Computed values

Zr$_3$Li in Cmcm by PET-MAD-S 1.6 (machine-learned potential) → shear modulus (Hill average) 25.07 GPa, Young's modulus (Hill average) 65.98 GPa, Poisson's ratio (Hill average) 0.316, longitudinal speed of sound in a polycrystal 4.204 km/s, transverse speed of sound in a polycrystal 2.180 km/s, elastic Debye temperature 258.9 K
SnGeSi$_4$ in I-4m2, -2.25% biaxial strain in the (001) plane, other dimensions held by GGA-PBEsol (remark: doubtful: the gap is so narrow that the bands may be crossed or inverted) → calculated smallest direct gap 0.166 eV
BiInNa$_2$Cl$_6$ in R3 by r²SCAN (remark: doubtful) → electron effective mass 1.82 m_e
In4GaSb5 in I-4 by GGA-PBEsol → volume 33.3 Å³/atom